r2SCAN meta-GGA run on CSi₃ (space group P3m1) finished: D(E) averaged from about 0.2 eV below to about 0.2 eV above EF = 0.148 states/eV per atom
DFT-LDA run on HfTiSe4 (space group P-3m1) finished: D(E) averaged from about 0.2 eV below to about 0.2 eV above EF = 0.214 states/eV per atom
LAK run on Ni-Ag-In compound NiAgIn₃ (space group P3m1) finished: D(E) averaged from about 0.2 eV below to about 0.2 eV above EF = 0.236 states/eV per atom
DFT (PBEsol) run on PdSi (space group Cmmm), on the lattice of TiSi finished: D(E) averaged from about 0.2 eV below to about 0.2 eV above EF = 0.460 states/eV per atom
DFT-LDA run on MoSbS₃ (space group P3m1) finished: D(E) averaged from about 0.2 eV below to about 0.2 eV above EF = 0.523 states/eV per atom
DFT (PBE) run on tulameenite (FePt₂Cu) (remark: not the ground state) finished: D(E) averaged from about 0.2 eV below to about 0.2 eV above EF = 0.739 states/eV per atom, ⟨vF⟩ = 3.709 10⁵ m/s, spin polarization ratio near the Fermi energy = -58.74 %, maximum atom-resolved spin moment = 3.082 μB
SCAN run on Ag₃SbAs₂Cl₂ (space group Fmm2), at a pressure of 3 GPa (remark: doubtful) finished: D(E) averaged from about 0.2 eV below to about 0.2 eV above EF = 0.238 states/eV per atom
DFT (PBEsol) run on cadmium tin oxide (CdSn₃O₄) (space group Pm3̄m), fixed CdNi₃O₄ cell (remark: doubtful) finished: D(E) averaged from about 0.2 eV below to about 0.2 eV above EF = 0.150 states/eV per atom
DFT (PBEsol) run on Fe-Ag compound FeAg (space group Cmmm) finished: D(E) averaged from about 0.2 eV below to about 0.2 eV above EF = 0.845 states/eV per atom, ⟨vF⟩ = 3.785 10⁵ m/s, maximum atom-resolved spin moment = 2.760 μB
DFT (PBEsol) run on Li-Na-Hg-Pb compound Li₄Na₂HgPb (space group P4/mmm) finished: D(E) averaged from about 0.2 eV below to about 0.2 eV above EF = 0.424 states/eV per atom
LAK run on Zr3Nb2C5 (space group I4/mmm), at 5 GPa finished: D(E) averaged from about 0.2 eV below to about 0.2 eV above EF = 0.258 states/eV per atom
DFT (PBEsol) run on NbMoN2 (space group P-6m2) finished: D(E) averaged from about 0.2 eV below to about 0.2 eV above EF = 0.435 states/eV per atom, ⟨vF⟩ = 4.062 10⁵ m/s
DFT (PBE) run on PdPt₃SiGe₃ (space group Pm), fixed PdNi₃SiGe₃ cell finished: D(E) averaged from about 0.2 eV below to about 0.2 eV above EF = 0.205 states/eV per atom
DFT (PBEsol) run on TaTi3Si3Ge (space group Pm) finished: D(E) averaged from about 0.2 eV below to about 0.2 eV above EF = 0.598 states/eV per atom
rev-vdW-DF2 run on WSbI (space group P6̄m2) finished: D(E) averaged from about 0.2 eV below to about 0.2 eV above EF = 0.928 states/eV per atom
DFT-LDA run on HfV3N4 (space group Cmmm) finished: D(E) averaged from about 0.2 eV below to about 0.2 eV above EF = 0.769 states/eV per atom, maximum atom-resolved spin moment = 0.000 μB